| Crystal | Space group | System | Method | Result |
|---|---|---|---|---|
| KHf4Nb8C8Se8 | P3m1 | (0001) surface | r²SCAN | γ$_{surf}$ 0.18 J/m² |
| Pd$_{8}$Cu$_{7}$In$_{3}$(331) surface | Cmmm | - | r²SCAN+rVV10 | work function Φ 4.78 eV |